crystal; symmetry; case; theory; result; observed
Na2S; P42/mnm; -; HSE; "lattice parameter along the a axis 6.117 angstrom; c 4.389 angstrom; density ρ 1.578 g/cm3; mean nearest-neighbour (NN) spacing 2.699 angstrom"; Na2S (Fm-3m): density = 1.9 g/cm³
LaPdP; P63/mmc; -; PBEsol+SOC; DOS near E_F (about ±0.2 eV) 0.356 states/eV per atom; -
BiMgNa; R-3m; -; r²SCAN; directionally averaged hole effective mass (harmonic mean) 0.159 m_0; -
TiMoCN; P31m; on the lattice of HfMoCN; HSE; DOS near E_F (about ±0.4 eV) 0.378 states/eV per atom; -
PdAuY2; Fm-3m; constrained to the Y2RhPd lattice; HSE; "DOS near E_F (about ±0.2 eV) 0.514 states/eV per atom; mean Fermi speed 7.275 10⁵ m/s"; -
Li4IClBr2; I-4; -; r2SCANh; theoretical E_g 5.74 eV; -
Ga2In2AlAs5; Cm; -; HSE; "directionally averaged hole effective mass (harmonic mean) 0.144 m_0; ΔH_mix relative to Al3Ga2As5 (Imm2) and In3Ga2As5 (Imm2) 3.188 meV per atom"; -
SrRa2Br6; P-62m; -; GGA-PBEsol; "directionally averaged hole effective mass (harmonic mean) 0.805 m_0; isotropic shear modulus μ (Hill approximation) 14.13 GPa; E_VRH 37.02 GPa; C11 52.16 GPa; C12 27.13 GPa"; -